Calculated properties

## amorphous InGaZnO4 of low density (5.24 g/cm³), O atom (bonded to 2 Ga and 1 Zn; 3.64 Å from the defect) at interstitial H (charge +1; as a hydroxyl; nearest metals Ga at 2.5 Å, Zn at 2.5 Å, Zn at 2.9 Å, In at 3.1 Å and In at 3.4 Å)
LAK on r2SCAN geometries results
remark: such values missed their lab check; a learned potential made the glass
quadrupole coupling C_Q of ¹⁷O: 3.13 MHz

## a-InGaZnO (In:Ga:Zn = 2:1:1), O atom (bonded to 1 In, 1 Ga and 1 Zn; 2.89 Å from the defect) at an O vacancy (charge 0; the missing O was bonded to 1 In, 1 Ga and 1 Zn; nearest metals Ga at 1.4 Å, In at 1.8 Å, Zn at 2.0 Å, In at 3.6 Å and In at 3.8 Å)
HSE06 on r2SCAN geometries results
remark: such values missed their lab check; a learned potential made the glass
quadrupole coupling C_Q of ¹⁷O: 5.96 MHz

## amorphous In-Zn-O with In:Zn = 2:1, O atom (bonded to 3 In and 1 Zn; 3.24 Å from the defect) at an O vacancy holding one H (charge +1; as H on metal; the missing O was bonded to 3 In and 1 Zn; nearest metals Zn at 1.8 Å, In at 2.1 Å, In at 2.3 Å, In at 2.6 Å and In at 3.4 Å)
HSE06 on r2SCAN geometries results
remark: such values missed their lab check; a learned potential made the glass
quadrupole coupling C_Q of ¹⁷O: 3.53 MHz

## amorphous form of In₂O₃, O atom (bonded to 3 In; 3.61 Å from the defect) at interstitial H (charge -1; as a hydroxyl; nearest metals In at 2.7 Å, In at 2.8 Å, In at 2.9 Å, In at 3.0 Å and In at 3.1 Å)
r2SCAN meta-GGA results
remark: such values missed their lab check; a learned potential made the glass; it may ionize in a larger cell; metals trap two of the electrons, and in HSE06 such forms are almost never as stable as charge +1
quadrupole coupling C_Q of ¹⁷O: 5.00 MHz
field-gradient asymmetry η: 0.24

## amorphous In-Zn-O with In:Zn = 1:3, O atom (bonded to 1 In and 3 Zn; 2.87 Å from the defect) at interstitial H (charge -1; as a hydroxyl; nearest metals Zn at 2.0 Å, Zn at 2.2 Å, Zn at 2.6 Å, In at 2.6 Å and Zn at 2.7 Å)
r2SCAN meta-GGA results
remark: such values missed their lab check; a learned potential made the glass; it may ionize in a larger cell; metals trap two of the electrons, and in HSE06 such forms are almost never as stable as charge +1
quadrupole coupling C_Q of ¹⁷O: 3.11 MHz
field-gradient asymmetry η: 0.51

## a-InGaZnO (In:Ga:Zn = 3:1:2), O atom (bonded to 1 In, 1 Ga and 1 Zn; 3.67 Å from the defect) at an O vacancy (charge 0; the missing O was bonded to 2 In and 1 Ga; nearest metals In at 1.5 Å, In at 1.6 Å, Ga at 2.9 Å, Ga at 3.1 Å and In at 3.4 Å)
LAK on r2SCAN geometries results
remark: such values missed their lab check; a learned potential made the glass; it may ionize in a larger cell; includes a lasting rearrangement of the glass
quadrupole coupling C_Q of ¹⁷O: 4.37 MHz

## a-InGaZnO (In:Ga:Zn = 5:1:6), O atom (bonded to 2 In, 1 Ga and 1 Zn at 1.87 to 2.30 Å), no defects, quench #4
HSE06 on r2SCAN geometries results
remark: such values missed their lab check; a learned potential made the glass
quadrupole coupling C_Q of ¹⁷O: -2.84 MHz

## amorphous In-Ga-Zn oxide (In:Ga:Zn = 1:2:1), O atom (bonded to 1 In, 2 Ga and 1 Zn at 1.87 to 2.61 Å), defect-free, quenched sample 4
r2SCAN with semicore states results
remark: such values missed their lab check; a learned potential made the glass
quadrupole coupling C_Q of ¹⁷O: 3.79 MHz

## amorphous In-Zn-O with In:Zn = 1:1, O atom (bonded to 3 In and 1 Zn at 1.91 to 2.26 Å), no defects, quench #4
LAK on r2SCAN geometries results
remark: such values missed their lab check; a learned potential made the glass
quadrupole coupling C_Q of ¹⁷O: 2.05 MHz

## amorphous In-Ga-Zn oxide (In:Ga:Zn = 5:1:3), O atom (bonded to 2 In and 1 Ga; 3.20 Å from the defect) at interstitial H (charge +1; as a hydroxyl; nearest metals Ga at 2.4 Å, Zn at 2.5 Å, Zn at 2.6 Å, Zn at 3.1 Å and Ga at 3.2 Å)
r2SCAN meta-GGA results
remark: such values missed their lab check; a learned potential made the glass; includes a lasting rearrangement of the glass
quadrupole coupling C_Q of ¹⁷O: 4.68 MHz
field-gradient asymmetry η: 0.15

## amorphous Ga-Zn oxide (Ga:Zn = 1:1), O atom (bonded to 2 Ga and 1 Zn at 1.83 to 2.05 Å) (the higher in coupling of 2 such), defect-free, quenched sample 1
r2SCAN meta-GGA results
remark: such values missed their lab check; a learned potential made the glass
quadrupole coupling C_Q of ¹⁷O: 6.08 MHz
field-gradient asymmetry η: 0.71

## amorphous In-Ga-Zn oxide (In:Ga:Zn = 3:2:1), O atom (bonded to 3 In; 3.14 Å from the defect) at an O vacancy (charge 0; the missing O was bonded to 2 In and 1 Ga; nearest metals In at 1.7 Å, In at 1.8 Å, Ga at 2.4 Å, In at 3.0 Å and Ga at 3.4 Å)
r2SCAN meta-GGA results
remark: such values missed their lab check; a learned potential made the glass; the sign means little, as η is near 1
quadrupole coupling C_Q of ¹⁷O: 4.69 MHz
field-gradient asymmetry η: 0.95

## a-InGaZnO (In:Ga:Zn = 1:1:4), O atom (bonded to 1 In, 1 Ga and 1 Zn; 3.44 Å from the defect) at an O vacancy (charge 0; the missing O was bonded to 1 In and 3 Zn; nearest metals Zn at 1.5 Å, Zn at 1.7 Å, Zn at 1.8 Å, In at 2.3 Å and Zn at 3.3 Å)
LAK on r2SCAN geometries results
remark: such values missed their lab check; a learned potential made the glass
quadrupole coupling C_Q of ¹⁷O: 4.80 MHz

## a-InGaZnO (In:Ga:Zn = 4:1:1), O atom (bonded to 2 In and 2 Ga; 2.98 Å from the defect) at an O vacancy (charge 0; the missing O was bonded to 2 In and 2 Ga; nearest metals Ga at 1.5 Å, Ga at 1.7 Å, In at 2.3 Å, In at 2.4 Å and Ga at 3.4 Å)
HSE06 on r2SCAN geometries results
remark: such values missed their lab check; a learned potential made the glass; the structure isn't a minimum in HSE06
quadrupole coupling C_Q of ¹⁷O: -2.24 MHz

## amorphous In-Ga-O with In:Ga = 3:1, O atom (bonded to 2 In and 1 Ga; 3.89 Å from the defect) at an O vacancy holding two H (charge +2; as one H on metal and a hydroxyl; the missing O was bonded to 2 In and 2 Ga; nearest metals Ga at 2.0 Å, In at 2.2 Å, Ga at 2.2 Å, In at 2.7 Å and Ga at 3.4 Å)
LAK on r2SCAN geometries results
remark: such values missed their lab check; a learned potential made the glass
quadrupole coupling C_Q of ¹⁷O: 4.30 MHz

## amorphous In-Ga oxide (In:Ga = 2:1), O atom (bonded to 1 In and 2 Ga; to 2 In and 2 Ga without the defect; 3.18 Å from the defect) at interstitial H (charge +1; as a hydroxyl; nearest metals In at 2.5 Å, In at 2.6 Å, Ga at 2.6 Å, In at 2.6 Å and In at 2.7 Å)
HSE06 on r2SCAN geometries results
remark: such values missed their lab check; a learned potential made the glass; the sign means little, as η is near 1
quadrupole coupling C_Q of ¹⁷O: -3.33 MHz

## amorphous In-Ga-Zn oxide (In:Ga:Zn = 1:1:2), O atom (bonded to 2 Ga and 1 Zn; 3.39 Å from the defect) at an O vacancy (charge +2; the missing O was bonded to 1 In, 1 Ga and 2 Zn; nearest metals Zn at 2.4 Å, In at 2.5 Å, Zn at 2.7 Å, Zn at 2.9 Å and Ga at 3.0 Å)
LAK on r2SCAN geometries results
remark: such values missed their lab check; a learned potential made the glass; includes a lasting rearrangement of the glass
quadrupole coupling C_Q of ¹⁷O: 4.71 MHz

## amorphous In-Ga-Zn oxide (In:Ga:Zn = 2:2:1), O atom (bonded to 2 Ga and 1 Zn; 2.90 Å from the defect) at interstitial H (charge +1; as a hydroxyl; nearest metals Ga at 2.2 Å, Ga at 2.5 Å, Ga at 2.7 Å, In at 2.8 Å and Ga at 3.3 Å)
r2SCAN meta-GGA results
remark: such values missed their lab check; a learned potential made the glass
quadrupole coupling C_Q of ¹⁷O: 5.56 MHz
field-gradient asymmetry η: 0.72

## amorphous Ga2O3, O atom (bonded to 3 Ga; to 4 Ga without the defect; 2.93 Å from the defect) at an O vacancy (charge +2; the missing O was bonded to 3 Ga; nearest metals Ga at 2.4 Å, Ga at 2.4 Å, Ga at 3.0 Å, Ga at 3.2 Å and Ga at 3.5 Å)
LAK on r2SCAN geometries results
remark: such values missed their lab check; a learned potential made the glass; includes a lasting rearrangement of the glass
quadrupole coupling C_Q of ¹⁷O: -3.57 MHz

## a-InGaZnO (In:Ga:Zn = 1:3:2), O atom (bonded to 1 Ga and 3 Zn; 3.66 Å from the defect) at interstitial H (charge +1; as a hydroxyl; nearest metals Zn at 2.2 Å, Zn at 2.4 Å, Ga at 2.4 Å, Zn at 2.5 Å and Zn at 2.5 Å)
HSE06 on r2SCAN geometries results
remark: such values missed their lab check; a learned potential made the glass
quadrupole coupling C_Q of ¹⁷O: -3.26 MHz

## amorphous Ga-Zn-O with Ga:Zn = 2:1, O atom (bonded to 3 Ga at 1.85 to 1.89 Å), no defects, quench #2
HSE06 on r2SCAN geometries results
remark: such values missed their lab check; a learned potential made the glass
quadrupole coupling C_Q of ¹⁷O: 6.41 MHz